Simulation summary

With harmonic transition-state theory on r2SCAN+rVV10//rev-vdW-DF2, we obtain for the reaction Ru(acac)2(CO)2* + O* → Ru(acac)(CO)2* + CH3C(O)2CHC(CH3)O* on Ru(10-15) (acac: acetylacetonate) (remark: the same calculation in rev-vdW-DF2 missed its lab check on barriers; a much lower path may exist; DFT didn't follow the whole path) a log10 of the forward reaction rate per site in s⁻¹ at unit coverages and 200 °C of -2.8, a log10 of the forward reaction rate per site in s⁻¹ at unit coverages and 300 °C of -0.1, a log10 of the forward reaction rate per site in s⁻¹ at unit coverages and 400 °C of 1.8 and a lg(k_rev/s⁻¹) at 300 °C, site-normalised, unit coverages of -18.0.
Calculations on the reaction CCHCHCHCHCC* + O* → CCHCHCCHCC* + OH* on the Mo(110) surface with harmonic transition-state theory on RPBE//rev-vdW-DF2 yield a log10 of the forward reaction rate per site in s⁻¹ at unit coverages and 200 °C of -3.4, a log10 of the forward reaction rate per site in s⁻¹ at unit coverages and 300 °C of -0.5, a log10 of the forward reaction rate per site in s⁻¹ at unit coverages and 400 °C of 1.6 and a lg(k_rev/s⁻¹) at 300 °C, site-normalised, unit coverages of 6.7.
Calculations on the reaction BHN(C(CH3)(NCH3))(CH3)* → Me-amd* + BH* on Rh(111) (Me-amd: N,N'-dimethylacetamidinate) with harmonic transition-state theory on optB88-vdW//rev-vdW-DF2 (remark: the same calculation in rev-vdW-DF2 missed its lab check on barriers; only an estimate, as no saddle converged) yield a log10 of the forward rate constant in s⁻¹ at 200 °C of 6.6, a log10 of the forward rate constant in s⁻¹ at 300 °C of 8.0, a log10 of the forward rate constant in s⁻¹ at 400 °C of 8.9 and a lg(k_rev/s⁻¹) at 300 °C, site-normalised, unit coverages of 8.6.
Calculations on the reaction Ir(EtCp)(chd)* + O* → Ir(cyclo[CH2CHCHCHCHCH])(EtCp)* + OH* on Ir(111) precovered with 7.4 O per nm² (1.61 nm² cell, chd: 1,3-cyclohexadiene) with harmonic transition-state theory on rev-vdW-DF2 (remark: this method missed its lab check on clean surfaces' barriers; includes a transfer of charge that depends on the cell, and is probably overstated; an adsorbed state may be short-lived; the barrier may be too high, as the path starts above the reactants' lowest state; may be too fast, as any rise to the separated fragments isn't counted) yield a log10 of the forward reaction rate per site in s⁻¹ at unit coverages and 200 °C of 4.1, a log10 of the forward reaction rate per site in s⁻¹ at unit coverages and 300 °C of 5.6 and a log10 of the forward reaction rate per site in s⁻¹ at unit coverages and 400 °C of 6.7.
With harmonic transition-state theory on rev-vdW-DF2, we obtain for CH2CHCHCHCHCH* → CH2CHCHCCHCH* + H* on Cu(111) (remark: this method missed its lab check on barriers) a log10 of the forward rate constant in s⁻¹ at 200 °C of 2.0, a log10 of the forward rate constant in s⁻¹ at 300 °C of 4.0, a log10 of the forward rate constant in s⁻¹ at 400 °C of 5.3 and a lg(k_rev/s⁻¹) at 300 °C, site-normalised, unit coverages of 7.4.
With harmonic transition-state theory on r2SCAN+rVV10//rev-vdW-DF2, we obtain for MoCl5(a) + Si(a) → MoCl4(a) + SiCl(a) on tetragonal MoSi2(112) (Si-terminated) (remark: the same calculation in rev-vdW-DF2 missed its lab check on barriers; the surface itself rearranges; a lower path, on which other bonds change too, may exist; further bonds break past the saddle) a log10 of the forward reaction rate per site in s⁻¹ at unit coverages and 200 °C of 5.5, a log10 of the forward reaction rate per site in s⁻¹ at unit coverages and 300 °C of 6.8, a log10 of the forward reaction rate per site in s⁻¹ at unit coverages and 400 °C of 7.8 and a lg(k_rev/s⁻¹) at 300 °C, site-normalised, unit coverages of 5.2.